Computed values

[TASK] H interstitial near the HfO2–Ge(001) interface, 5.3 Å into the Ge from interface 2, the lower (001) face of Ge against HfO2, bonded to 2 Ge at charge +1, bonded to 1 Ge at charge -1 (remark: one site in one model; a metastable level in HSE06; the same calculation in HSE06 missed its lab check): 0/-1 trap level above the germanium valence band edge = 0.33 eV